Calculated properties

DFT (r2SCAN) run on Ca₂MnPd₄Ge₃ (P4̄m2) (remark: metallic, and in good metals electrons carry most of the heat) finished: bulk-to-shear modulus ratio = 3.81, longitudinal acoustic velocity = 4.38 km/s, transverse sound velocity = 1.93 km/s, average sound velocity = 2.18 km/s, Debye temperature T_D = 244 K, lower limit of lattice thermal conductivity = 0.65 W/mK
DFT (r2SCAN) run on RbGd(SO₄)₂·H₂O (P2₁/c) finished: d(log moment)/d(log volume) = 0.00, bulk modulus under hydrostatic loading = 37.0 GPa